{"formula": "2H-tantalum disulfide", "case": "atomically thin sheet, 2L", "xc": "WC", "density of states within about 0.2 eV of the Fermi energy [states/eV per atom]": 0.726}
{"formula": "HfWTe8", "sg": "P422", "xc": "DFT (PBE)", "density of states within about 0.2 eV of the Fermi energy [states/eV per atom]": 0.305}
{"formula": "titanium monosilicide", "sg": "Cmmm", "case": "(010) face, 12.3 Å thick film", "xc": "DFT (PBE)", "density of states within about 0.2 eV of the Fermi energy [states/eV per atom]": 0.695}
{"formula": "Mn2P2As3Cl3", "sg": "P31m", "case": "atomically thin sheet, 1 layer thick", "xc": "DFT (PBE)", "density of states within about 0.2 eV of the Fermi energy [states/eV per atom]": 0.285, "spin polarization around the Fermi energy [%]": 100, "largest on-site spin moment [μB]": 3.754}
{"formula": "NbWMo2", "sg": "Cmmm", "case": "(010) face, 6.7 Å thick film", "xc": "DFT (PBEsol)", "density of states within about 0.2 eV of the Fermi energy [states/eV per atom]": 0.990}
{"formula": "InTe", "case": "(001) film, about 9 Å thick, with Cd for the outermost In", "xc": "DFT (r2SCAN)", "density of states within about 0.2 eV of the Fermi energy [states/eV per atom]": 0.366}
{"formula": "SrCo2As2", "sg": "I4/mmm", "case": "(101) face, 7.5 Å thick film", "xc": "DFT (r2SCAN)", "remark": "doubtful", "density of states within about 0.2 eV of the Fermi energy [states/eV per atom]": 0.552, "spin polarization around the Fermi energy [%]": -45.28, "largest on-site spin moment [μB]": 1.184}
{"formula": "ZnSiBi2", "sg": "R3m", "case": "(11-20) face, 9.0 Å thick film", "xc": "r²SCAN+SOC", "remark": "doubtful", "density of states within about 0.2 eV of the Fermi energy [states/eV per atom]": 0.211}
{"formula": "HfZr2N3", "sg": "Immm", "case": "(001) face, 14.4 Å thick film", "xc": "DFT (PBEsol)", "density of states within about 0.2 eV of the Fermi energy [states/eV per atom]": 0.373}
{"formula": "CoPt2Ni", "sg": "Pmmm", "xc": "DFT (r2SCAN)", "density of states within about 0.2 eV of the Fermi energy [states/eV per atom]": 0.964, "mean carrier speed at the Fermi energy [10⁵ m/s]": 3.413, "spin polarization around the Fermi energy [%]": -66.03, "largest on-site spin moment [μB]": 2.210}
{"formula": "Ta2BP", "sg": "R-3m", "case": "(11-20) surface, 6.7 Å film", "xc": "DFT (r2SCAN)", "density of states within about 0.2 eV of the Fermi energy [states/eV per atom]": 0.469}
{"formula": "Na6ZnSn2", "sg": "C2/m", "case": "(010) face, 8.1 Å thick film", "xc": "DFT (PBEsol)", "density of states within about 0.2 eV of the Fermi energy [states/eV per atom]": 0.380}
{"formula": "CoPt", "case": "(001) film, about 9 Å thick ({311} on the underlying cubic axes)", "xc": "DFT (r2SCAN)", "density of states within about 0.2 eV of the Fermi energy [states/eV per atom]": 0.832, "spin polarization around the Fermi energy [%]": -70.06, "largest on-site spin moment [μB]": 2.198}
{"formula": "MoGeSi", "sg": "P21/m", "case": "(010) surface, 3.4 Å film", "xc": "DFT (PBE)", "density of states within about 0.2 eV of the Fermi energy [states/eV per atom]": 0.570}
{"formula": "fluorite-type cobalt disilicide", "case": "(111) face, 12.2 Å thick film", "xc": "DFT (PBEsol)", "density of states within about 0.2 eV of the Fermi energy [states/eV per atom]": 0.510}
{"formula": "Hf2Ni2Al", "sg": "P4/mbm", "case": "(100) face, 3.5 Å thick film", "xc": "DFT (PBE)", "density of states within about 0.2 eV of the Fermi energy [states/eV per atom]": 1.002}
{"formula": "GaAl5As6", "sg": "C2/m", "case": "(100) surface, 20.0 Å film", "xc": "DFT (LDA)", "remark": "doubtful", "density of states within about 0.2 eV of the Fermi energy [states/eV per atom]": 0.254}
{"formula": "WZrSi2", "sg": "Pmc21", "case": "(010) face, 20.0 Å thick film", "xc": "DFT (PBE)", "density of states within about 0.2 eV of the Fermi energy [states/eV per atom]": 0.674}
{"formula": "AuCuBi", "sg": "P4/nmm", "case": "(100) surface, 6.3 Å film", "xc": "DFT (PBEsol)", "density of states within about 0.2 eV of the Fermi energy [states/eV per atom]": 0.562}
{"formula": "NbSiC2", "sg": "P3m1", "case": "(11-20) face, 6.4 Å thick film", "xc": "DFT (r2SCAN)", "density of states within about 0.2 eV of the Fermi energy [states/eV per atom]": 0.189}
{"formula": "HfTi2N3", "sg": "I4/mmm", "case": "(110) surface, 4.3 Å film", "xc": "AM05", "density of states within about 0.2 eV of the Fermi energy [states/eV per atom]": 0.390}
{"formula": "rutile vanadium dioxide", "case": "(100) face, 11.5 Å thick film", "xc": "PBEsol+U", "density of states within about 0.2 eV of the Fermi energy [states/eV per atom]": 0.197, "spin polarization around the Fermi energy [%]": 100, "largest on-site spin moment [μB]": 1.405}
{"formula": "scandium diboride", "case": "(11-20)-oriented film, thickness of about 11 Å, with substitution of the outermost Sc by Zr", "xc": "DFT (LDA)", "density of states within about 0.2 eV of the Fermi energy [states/eV per atom]": 0.418}
{"formula": "Cu3Pt", "sg": "Pm-3m", "case": "(111) face, 6.5 Å thick film", "xc": "RPBE", "remark": "doubtful", "density of states within about 0.2 eV of the Fermi energy [states/eV per atom]": 0.346}